DFT results

PBEsol on rescaled r2SCAN geometries predicts that OsAl in Pm-3m has a bulk DOS at the Fermi level of 0.643 states/(eV atom).
PBEsol + non-self-consistent spin-orbit coupling on rescaled r2SCAN geometries gives Al3Hf in I4/mmm (D022 structure) a bulk DOS at the Fermi level of 0.309 states/(eV atom).
PBEsol + non-self-consistent spin-orbit coupling on rescaled r2SCAN geometries gives trigonal Ta2N (tantalum nitride) in P-3m1 a bulk DOS at the Fermi level of 0.367 states/(eV atom).